compound; space group; case; theory; remark; electron affinity χ [eV]
Ga2AlAsSe3; Cm; (010) surface, 9.7 Å film; HSE12; doubtful: the cell's symmetry or starting geometry may have kept it from a lower structure; 3.8
CrClBr₂; C2/m, no. 12; 2D slab, 1 monolayer; LAK; -; 4.8
CoTeMoO₆; -; 2D slab; DFT-r2SCAN; -; 4.8
InBNP; Cm; (010) surface, 4.5 Å film; DFT-HSE06; -; 4.1
ordered Si₀.₅Ge₀.₅(1 0 0) slab; Pmma, no. 51; 7.8-Å-thick slab passivated with hydrogen; SCAN+rVV10; -; 3.4
AgCuAl₂Se₄(1 0 0) slab; I4̄2m, no. 121; 8.4 Å slab; MS0; -; 4.7
ordered Cd₀.₅Zn₀.₅S(1 1 0) slab; Pmn2₁, no. 31; 10.2 Å slab; r²SCAN+rVV10+SOC; -; 4.0
Zn₂Ge₃O₈; -; (100)-oriented film, approximately 10 Å thick, indexed in the ordered unit cell, with Mg on the outermost Zn sites; HSE12s; -; 1.9
InTaOBr₄; C2, no. 5; 2D slab, thickness of 2 layers; TASK; -; 4.8
Ca2MnBr6; -; sheet; r²SCAN+rVV10; -; 3.7
CoAlCl6; -; sheet; DFT-PBEsol; -; 5.4
Ga2SiS; I-42d; (110) surface, 9.8 Å film; PBEsol+D3(BJ); -; 4.3
LuSeO₃F(0 1 0) slab; P2₁/m, no. 11; 10.3 Å slab; DFT-PBEsol; -; 3.1
GaAlSe2; -; sheet; rSCAN; doubtful; 3.4
ordered MgSn₀.₅Si₀.₅P₂(1 0 0) slab; I4̄, no. 82; 5.8 Å slab; DFT-PBEsol; -; 4.2
BaMgO2; P4/nmm; (100) surface, 9.8 Å film; DFT-HSE06; -; 1.1